crystal, system, method, remark, "lowest unoccupied level of the slab (after the step, with any gaseous product gone, relative to vacuum) [eV]"
H-terminated Si(111), "reaction BCl3(g) + H* → BCl2* + HCl(g) (exchange with a surface group; the two bonds swap partners) at a surface Si atom, 1.15 nm² supercell", r2SCAN+rVV10, "its k-points omit Γ, so the gap may be too wide", -3.85